DFT results

We ran DFT (LDA) on monoclinic ordered MgTe0.5Se0.5 (Cm) and found that its energy of formation is -1.02 eV per atom.
When cubic Ta (Im-3m) (+3% biaxial strain in the (001) plane) is calculated with DFT-PBE (remark: doubtful), the energy relative to the unstrained cell is 20.22 meV/atom.